crystal & space group & system & method & surface energy per unit area [J/m2] & lab value \\
\hline
As2Pd2Sr(105) surface & #139 & - & r²SCAN & 0.7 & - \\
CuY3(120) surface & #62 & - & r²SCAN & 1.1 & - \\
Li2Mg3Si2 & R-3m & (01-12) surface & r²SCAN & 0.7 & - \\
LiO2Sc(001) surface & #141 & - & r²SCAN & 1.0 & - \\
KCu2VS4 & Ama2 & (010) surface & r²SCAN & 0.1 & - \\
19H-SiC & P3m1 & (10-11) surface & r²SCAN & 3.4 & SiC (phase not stated): mean surface energy 2.8 J/m² (ceramic) \\
AlSe2Sm4(023) surface & #63 & - & r2SCAN+rVV10 & 1.0 & - \\
Ir5Y6(013) surface & #71 & - & r²SCAN & 1.4 & - \\